DFT results

formula	space group	method	remark	heat of formation [eV per atom]
BiP	P6₃mc, hexagonal	PBE+D3(BJ)	-	0.26
Pb₂HfTiO₆	P4/mmm, tetragonal	DFT-PBEsol	-	-2.48
YAl₃N₄	P3m1, trigonal	DFT-PBE	-	-1.26
Ca₂CrReO₆	Fm3̄m, cubic	revTPSS	doubtful: it includes the strain energy of another functional's geometry	-2.23
Ti₃MoN₂	Imm2, orthorhombic	DFT-PBE	-	-1.06
Pb2SnTiO6	Pmm2	DFT-r2SCAN	doubtful: it includes the strain energy of another functional's geometry	-2.08
Mn₃BPO₇	Cm, monoclinic	PBE+U	-	-2.51
Sr2LuCr3O8	P4/mmm	PBE+U	-	-2.83